First-principles data

Crystal  Space group  Case  Functional  Remark  Result
C1 Si1  F4̄3m, cubic  interstitial oxygen at the 90° Shockley partial with an carbon core, Burgers vector 1/6⟨112⟩, line along ⟨110⟩, glide plane (111), core structure: glide set, with the double-period reconstruction, one defect per 12.3 Å of line  r²SCAN  -  nearest-neighbor distance of O at the dislocation core, charge state +2 1.74 Å; Löwdin charge on O at the dislocation core in charge state +2 -0.72 e; core-centre distance of the minimum-energy site, charge +2 2.8 Å; excess Voronoi volume of its most stable site in the clean dislocation core, for charge state +2 0.6 %
amorphous Si2N2O  -  reaction Si-N + H2S → Si-SH + H-N of one molecule with one Si-N bond, at one 1.69 Å bond picked as typical, with the attacked Si bonded to 3 N and 1 O, and the leaving N to 3 Si at angles of 121° and 139° to the bond  r2SCAN+rVV10  this method missed its lab check on reaction energies; a learned potential made the glass; other bonds change too; the attacked bond doesn't fully break  reaction energy relative to the gas-phase molecule and the pristine glass (negative = exothermic) 1.94 eV
amorphous InGaZnO4 with 6.9 OH per nm²  -  band of the bend of OH bonded to two Zn (mixed with the Mo-O stretch of O bonded to Ga and Mo; the 2nd highest in wavenumber of 3 such; one mode per cell) at the reacting site before the step O-MoO2Cl* + H2O → O-MoO2(OH)* + HCl (earlier: MoO2Cl2 binds at O-H and loses Cl as HCl), 1.2 nm² cell  r2SCAN+rVV10  not checked against measurements; one small patch, and a learned potential made the glass  per-cell infrared absorption intensity for light polarized normal to the surface 0.0 km/mol
cleavage of Si₃H₈* into SiH₃SiHSiH₃* + H* on a TaSi₂(101̄2) slab terminated by Si and pre-covered by 3.9 N(CH₃)₂ per nm²  -  lateral cell area: 1.53 nm²  harmonic transition-state theory on rev-vdW-DF2  this method missed its lab check on clean surfaces' barriers; an adsorbed state may be short-lived; it may split as it lands; the saddle has no imaginary mode on a rigid slab; the layer rearranges into a higher form than its reference, and a lower one may exist; the saddle is mainly another motion than the bond's breaking  decadic logarithm of the forward rate coefficient in s⁻¹ at 200 °C 1.9; decadic logarithm of the forward rate coefficient in s⁻¹ at 300 °C 3.2; decadic logarithm of the forward rate coefficient in s⁻¹ at 400 °C 4.1